Computed values

compound  case  theory  remark  net Bader charge of the carbon atom in the ground state [e]  q_Bader(C) with the core hole (hole charge included) [e]  Bader electron gain ΔN of the adsorbate in response to core ionization (overestimates the transferred charge)  highest minus lowest initial-state C 1s core-level shift (CLS) among like atoms [eV]
a-SiO2 (4.1 OH/nm²)  C atom (in C8H18N2W; bonded to 3 H and C; one of 6 alike) of the adsorbed product of the step O-H* + O-W(NtBu)2(NMe2)* → (O)2W(NtBu)2* + HNMe2 (earlier: W(NtBu)2(NMe2)2 binds at O-H and loses NMe2 as HNMe2), adsorbate coverage of 0.69 per nm²  r2SCAN on r2SCAN+rVV10 geometries  one small patch, and a learned potential made the glass; the surface is metastable, as it has a lower form; the product may have lower forms  -0.05  -1.10  0.09  0.44